DFT (PBEsol) predicts that the band of the symmetric C-H stretch of CH3 bonded to N (6 modes per cell) at the reacting site after the step Zn-O-H* + Hf(NMe2)4 → Zn-O-Hf(NMe2)3* + HNMe2 (earlier: ZnMe2 binds at O-H and loses Me as CH4, then H2O replaces the grafted group's Me with OH, releasing CH4) on OH-terminated α-cristobalite SiO2(101) with 4.9 single Si-OH groups per nm² (1.6 nm² cell) (remark: not checked against measurements; the product may have lower forms) has an infrared intensity (per cell, field normal to the surface) of 140 km/mol.

HSE06-D3(BJ) predicts that the band of the antisymmetric Al-N stretch of NH bonded to three Al (one mode per cell) at the reacting site after the step O-H* + HfCl4 → O-HfCl3* + HCl on saturated AlN(10-10) with one Al–OH bond per topmost Al and one N–H bond per topmost N (0.9 nm² cell) (remark: not checked against measurements; this method's intensities are noisy here, and weak ones by twofold or more; the product may have lower forms) has an infrared intensity (per cell, field normal to the surface) of 0.1 km/mol.

DFT (PBEsol) gives the band of the symmetric P-H stretch of PH2 bonded to Ge (one mode per cell) at the reacting site after the step PH3(g) → PH2* + H* (at the two atoms of one dimer (bare Ge and bare Ge)) on clean Ge(001)-(2×1) surface (2.6 nm² cell) (remark: not checked against measurements; the product may have lower forms) an infrared intensity (per cell, field normal to the surface) of 1.3 km/mol.

rev-vdW-DF2 gives the band of the antisymmetric Rh-N stretch of NH2 bonded to two Rh (2 modes per cell) at the reacting site after the step N2H4 → NH2* + NH2* (N2H4 dissociates at its N-N bond) on bare Rh(111) (1.0 nm² cell) (remark: not checked against measurements; the product may have lower forms) an infrared intensity (per cell, field normal to the surface) of 0.0 km/mol.

r2SCAN+rVV10 predicts that the band of the symmetric C-H stretch of CH2 bonded to two C (mixed with the symmetric C-H stretch of CH2 bonded to C and Si; one mode per cell) at the reacting site after the step Si-H* + Si(nPr)Cl3 → Si-Si(nPr)Cl2* + HCl on H-terminated Si(100)-(2×1) (one H per dimer atom) (1.2 nm² cell) (remark: not checked against measurements; the product may have lower forms) has an infrared intensity (per cell, field normal to the surface) of 3.3 km/mol.

r2SCAN+rVV10 predicts that the band of the O-H stretch of hydrogen-bonded OH bonded to Si (the highest in wavenumber of 3 such; one mode per cell) at the reacting site after the step O-H* + Hf(NMe2)4 → O-Hf(NMe2)3* + HNMe2 on (0001)-oriented SiC (4H polytype) with one OH bonded to each uppermost silicon atom (1.0 nm² cell) (remark: not checked against measurements; an idealized termination; the product may have lower forms) has an infrared intensity (per cell, field normal to the surface) of 13 km/mol.

r2SCAN+rVV10 predicts that the band of the rock of NH2 bonded to Si (mixed with the wag of NH2 bonded to Hf and Si; the higher in wavenumber of 2 such; one mode per cell) at the reacting site after the step N-H* + HfCl4 → N-HfCl3* + HCl on a-Si3N4 with NH2 and NH surface densities of 4.3 and 4.3 nm⁻² (1.2 nm² cell) (remark: not checked against measurements; one small patch, and a learned potential made the glass; the product may have lower forms) has an infrared intensity (per cell, field normal to the surface) of 6.6 km/mol.

r2SCAN+rVV10 gives the band of the bend of PH bonded to Ga, In and P (the higher in wavenumber of 2 such; one mode per cell) at the reacting site before the step Zn(CH3)2(g) + H* → ZnCH3* + CH4(g) (at a surface P atom; with one H on each dimer) on In0.5Ga0.5P(001)(2×2)-H (1.3 nm² cell) (remark: not checked against measurements) an infrared intensity (per cell, field normal to the surface) of 0.1 km/mol.

r2SCAN+rVV10 predicts that the band of the O-H stretch of weakly hydrogen-bonded OH bonded to two Al (one mode per cell) at the reacting site after the step O-H* + Hf(MeCp)2Me(OMe) → O-Hf(MeCp)2(OMe)* + CH4 on hydroxylated (0001) surface of α-Al2O3 at a bridging OH coverage of 15.3 nm⁻² (1.4 nm² cell) (remark: not checked against measurements; the product may have lower forms) has an infrared intensity (per cell, field normal to the surface) of 26 km/mol.

rev-vdW-DF2 gives the band of the scissor of CH2 bonded to C and N (mixed with the antisymmetric deformation of CH3 bonded to C; 2 modes per cell) at the reacting site before the step O-SiH2(NEt2)* + H2O → O-SiH2(OH)* + HNEt2 (earlier: SiH2(NEt2)2 binds at O-H and loses NEt2 as HNEt2) on OH-terminated amorphous InGaZnO4 (6.9 OH nm⁻²) (1.2 nm² cell) (remark: not checked against measurements; one small patch, and a learned potential made the glass) an infrared intensity (per cell, field normal to the surface) of 6.8 km/mol.

DFT (PBEsol) predicts that the band of the Co-C stretch of C bonded to Co, O and three Ru (one mode per cell) at the reacting site after the step CoCp(CO)2 → Co(C5H5)(CO)* + CO* on bare (0001)-oriented Ru (1.0 nm² cell) (remark: not checked against measurements; the product may have lower forms) has an infrared intensity (per cell, field normal to the surface) of 9.9 km/mol.

rev-vdW-DF2 predicts that the band of the symmetric Cu-N stretch of N bonded to two C and two Cu (mixed with the motion of the slab's own bonds; one mode per cell) at the reacting site after the step SiMe3(NMe2) → SiMe3* + NMe2* on bare (110)-oriented Cu (1.1 nm² cell) (remark: not checked against measurements; the product may have lower forms) has an infrared intensity (per cell, field normal to the surface) of 0.4 km/mol.

DFT (PBEsol) predicts that the band of the Mo-O stretch of O bonded to Mo (one mode per cell) at the reacting site before the step O-H* + O-MoO2Cl* → (O)2MoO2* + HCl (earlier: MoO2Cl2 binds at O-H and loses Cl as HCl) on (001) facet of monoclinic HfO2 hydroxylated to 7.6 bridging OH sites per nm² (1.1 nm² cell) (remark: not checked against measurements; rough, from few k-points) has an infrared intensity (per cell, summed over both in-plane directions) of 57 km/mol.

r2SCAN+rVV10 predicts that the band of the Hf-Cl stretch of Cl bonded to Hf and W (mixed with the W-O stretch of O bonded to Hf and two W; one mode per cell) at the reacting site after the step HfCl4 → HfCl3* + Cl* on W(110) bearing 0.5 ML O at threefold hollow sites in a (2×1) arrangement (1.1 nm² cell) (remark: not checked against measurements; the product may have lower forms) has an infrared intensity (per cell, field normal to the surface) of 2.1 km/mol.

r2SCAN+rVV10 predicts that the band of the O-H stretch of OH bonded to two La (one mode per cell) at the reacting site after the step O-H* + MoO2Cl2 → O-MoO2Cl* + HCl on hydroxylated h-La2O3(0001) slab carrying 10.0 OH groups per nm² (1.2 nm² cell) (remark: not checked against measurements; one of several forms of this termination; the product may have lower forms) has an infrared intensity (per cell, field normal to the surface) of 12 km/mol.

r2SCAN+rVV10 gives the band of the bend of GeH bonded to Ge and two Si (2 modes per cell) at the reacting site before the step O-H* + MoO2Cl2 → O-MoO2Cl* + HCl on Si0.5Ge0.5(100) with OH on the Si atom and H on the Ge atom of every dimer, alternating sides along the row (1.2 nm² cell) (remark: not checked against measurements; one random arrangement of the alloy) an infrared intensity (per cell, field normal to the surface) of 0.7 km/mol.